Calculated properties

Ca2AuNi2 in No. 71, lattice parameters set to Ca2RhNi2 values; r2SCAN; electrical resistivity at 300 K: 17 μΩ·cm
Sr2Pt3Sn in No. 166; r2SCAN; electrical resistivity at 300 K: 20 μΩ·cm